Simulation summary

Crystal & Case & Theory & Remark & ΔE_ads before reaction (negative if bound) [eV] & Energy change from the separated reactants to the product [eV] \\
\hline
adsorbate-free amorphous InGaZnO4 & etch step HCl(g) → Cl (on 2 Zn) + H (on 1 O) (HCl splitting its H-Cl bond, starting over Ga and O), 1.16 nm² surface cell & RPBE//r2SCAN+rVV10 & not checked against measurements; one patch of a glass that a learned potential made & -0.04 & -1.82 \\